[SCAN] ordered Mg0.5Zn0.5O in No. 123 (remark: doubtful: it includes the strain energy of another functional's geometry): mixing energy relative to MgO and ZnO in the Fm-3m structure = -5.700 meV atom⁻¹
[WC] ordered Mg0.75Zn0.25O in No. 221: mixing energy relative to MgO and ZnO in the Fm-3m structure = -10.03 meV atom⁻¹